{"formula": "monoclinic Se5Sn6", "sg": "#12", "xc": "r2SCAN with spin-orbit coupling", "energy gap at the r²SCAN level with spin–orbit interaction [eV]": 0.00}
{"formula": "Cu2HgSiSeS3", "sg": "Cm", "xc": "r2SCANh", "calculated electronic band gap [eV]": 1.27}
{"formula": "tetragonal OV8", "sg": "#136", "xc": "Boltzmann equation in the hybrid HSE06", "remark": "without scattering by electrons; metallic, and in good metals electrons carry most of the heat; the lattice part leaves out scattering by electrons, so may be too high", "max-to-min anisotropy ratio of the phonon thermal conductivity at 300 K from HSE06 BTE calculations": 2.13, "smallest eigenvalue of κ_lat (HSE06, phonon BTE, T = 300 K) [W/m·K]": 19.54, "orientation-averaged phonon thermal conductivity at 300 K calculated with the HSE06 hybrid functional [W/m·K]": 26.9}
{"formula": "tetragonal ordered MgTe0.8S0.2", "sg": "#119", "xc": "HSEsol", "remark": "without LO-TO splitting", "maximum zone-center phonon frequency (no LO-TO splitting) [cm^-1]": 319}